Simulation summary

[r²SCAN] güggenite (Cu2MgO3): Cu-projected mean phonon frequency = 209 cm⁻¹, Mg-projected mean phonon frequency = 320 cm⁻¹, O-projected mean phonon frequency = 420 cm⁻¹
[r2SCAN+U] cobalt metastannate (R3c): Co-projected mean phonon frequency = 210 cm⁻¹, Sn-projected mean phonon frequency = 209 cm⁻¹, O-projected mean phonon frequency = 444 cm⁻¹